Computed values

We ran r²SCAN+SOC on MgScPd5Pt (space group I212121, no. 24) (remark: doubtful: it includes the strain energy of another functional's geometry) and found that its enthalpy of mixing ΔH_mix from the P4/mmm end members MgScPd6 and MgScPt6 is -2.649 meV per atom.